Calculated properties

DFT (r2SCAN) gives substitutional B on the Si site in sinoite (Si2N2O) (lowest formation energy configuration for each q) (remark: not checked against measurements) a transition level above valence band (0/-1) of 0.60 eV, a pressure coefficient of the transition level's height above the valence band (0/-1) of 19 meV/GPa and a pressure coefficient of the transition level's depth below the conduction band (0/-1) of 47 meV/GPa.

HSEsol gives a complex of substitutional Li on the Zn site and substitutional Sn on the Ga site in indium gallium zinc oxide InGaZnO4 (P2/m) (ordered-cation model, ground-state structure for each q) (remark: the pair may not be bound; one charge would lose its carrier to a band; not checked against measurements) a transition level above valence band (+2/+1) of -0.08 eV, a pressure coefficient of the transition level's height above the valence band (+2/+1) of -26 meV/GPa and a pressure coefficient of the transition level's depth below the conduction band (+2/+1) of 49 meV/GPa.